Computed values

Formula  Method  Specific resistance [fΩ m²]
Ru (21$\bar{3}$0) GB (form 2) + tight-site vacancy  LDA (CP2K, on a learned potential's structure)  1.309
W Σ5(310) grain boundary with Si at interstitial site 1  LDA (CP2K, on a learned potential's structure)  1.366
Σ17(530) GB in Rh  LDA (CP2K, on a learned potential's structure)  0.3957
Σ5(210) copper grain boundary with sulfur segregated to interstitial site 2 in a 2-fold supercell  LDA (SIESTA, on a learned potential's structure, single-ζ)  0.6396